When randomly placed Si vacancies in FeSi2 (space group P4/mmm) (6.2 per 100 lattice sites, or 9% of the Si sites, begun with parallel moments, atoms at rest, averaged over directions, two spin channels in parallel) is calculated with r²SCAN + Kubo-Greenwood on PBEsol geometries (remark: spin mixing could raise it; the host has few or slow carriers, so it may be off severalfold; some moments ended antiparallel, which may not be the lowest order; not fully relaxed; this functional tends to overestimate metals' moments), the ρ_res is 161 μΩ·cm and the concentration-normalised residual resistivity of the defects is 26 μΩ cm per % of sites. When randomly distributed substitutional S on Al sites in Al1 Ni1 (space group No. 221) (24% of Al sites, equivalent to 11.8 per 100 total lattice sites, no thermal vibrations, isotropic average) is calculated with LDA + Kubo-Greenwood on PBEsol geometries (remark: the lattice partly rebuilt itself on relaxing; not fully relaxed), the ρ_res is 126 μΩ·cm and the concentration-normalised residual resistivity of the defects is 11 μΩ cm per % of sites. When randomly placed Ni atoms on Rh sites in RhAl (space group Pm-3m) (11.8 per 100 lattice sites, or 24% of the Rh sites, atoms at rest, averaged over directions) is calculated with LDA + Kubo-Greenwood on PBEsol geometries, the ρ_res is 31.9 μΩ·cm and the concentration-normalised residual resistivity of the defects is 2.7 μΩ cm per % of sites. We ran PBEsol + Kubo-Greenwood on Co65Ti35 as a non-crystalline solid (melt-quenched, FM starting moments, ions held fixed, spin-resolved conductivities summed) (remark: this method missed its lab check on glasses; spin mixing could raise it; a learned potential made the glass) and found that its residual dc resistivity is 149 μΩ·cm. When randomly placed Br atoms on Ru sites in Ru (space group P63/mmc) (3.1 per 100 lattice sites, atoms at rest, averaged over directions) is calculated with PBEsol + Kubo-Greenwood, the ρ_res is 30.7 μΩ·cm and the concentration-normalised residual resistivity of the defects is 9.8 μΩ cm per % of sites. When randomly distributed substitutional Si on Zr sites in Si1 Zr2 (space group No. 140) (9% of Zr sites, equivalent to 6.2 per 100 total lattice sites, no thermal vibrations, isotropic average) is calculated with r²SCAN + Kubo-Greenwood on PBEsol geometries, the ρ_res is 116 μΩ·cm and the concentration-normalised residual resistivity of the defects is 19 μΩ cm per % of sites. We ran LDA + Kubo-Greenwood on PBEsol geometries on randomly placed Re atoms on W sites in W (space group Im-3m) (25.0 per 100 lattice sites, atoms at rest, averaged over directions) (remark: spin-orbit coupling, which is left out, would probably raise it) and found that its ρ_res is 11.5 μΩ·cm and its concentration-normalised residual resistivity of the defects is 0.46 μΩ cm per % of sites. When randomly distributed substitutional F on Ir sites in Al1 Ir1 (space group No. 221) (12% of Ir sites, equivalent to 6.1 per 100 total lattice sites, no thermal vibrations, isotropic average) is calculated with LDA + Kubo-Greenwood on PBEsol geometries (remark: spin-orbit coupling, which is left out, would probably raise it; many defects may have changed form on relaxing; not fully relaxed), the ρ_res is 141 μΩ·cm and the concentration-normalised residual resistivity of the defects is 23 μΩ cm per % of sites.